| Compound | Symmetry | Functional | Lowest Γ-point phonon frequency excluding acoustic modes (imaginary reported as negative) [cm^-1] |
|---|---|---|---|
| MgCd4SeTe4 | Cm | GGA-PBEsol | 32.67 |